YSc2InN4 [#166], uniaxial strain ∥ [0001]: -2.4%
functional: PBEsol
volume per atom: 12 A^3/atom